Task: estimate the PBEsol on HSE06 geometries result for the As_Si–Mg_Si center in 4H-SiC (4H polytype, charge +1, spin 1, on the hexagonal site of Si and the quasi-cubic site of Si, about Cs symmetry) (remark: such values missed their lab check; not corrected for spin contamination; values under 150 MHz may be the supercell's).
Answer: axial ZFS DSS from the spin-spin interaction alone 1372 MHz and unsigned ZFS E value (electron spin dipolar term only) 62 MHz